Computed values

formula  space group  method  result
MgSc2Se2Te2  P1  GGA-PBEsol  formation enthalpy -1.1 eV per atom
Y2PtAg  P4/mmm  GGA-PBEsol  electron-phonon resistivity at 300 K 23 μΩ-cm